We ran DFT-r2SCAN on the H interstitial (H$_\text{i}$) in β-Si$_{3}$N$_{4}$ (total magnetic moment 0 μB for q = +1 and 1 μB for q = 0, metastable configuration at q = 0) (remark: one charge is never the lowest (negative U); such barriers missed their lab check, and real ones can be far lower) and found that its E$_{b}$,p (classical, CC diagram, q = 0 before capture) is 1.00 eV.